Computed values

formula  symmetry  theory  m* of holes parallel to the (001) plane [m_0]  effective hole mass along the crystallographic c axis [m_0]
InFe₂BiO₆  No. 146  r2SCAN+U  2.7  1.5